formula; symmetry; system; theory; theoretical widest gap near the Fermi level [eV]; theoretical gap between filled and empty levels [eV]
rhombohedral ordered Mg₀.₆Zn₀.₄O; R3̄m, no. 166; neutral Zn vacancy defect, 40-atom simulation cell; PBEsol; 2.909; 0.000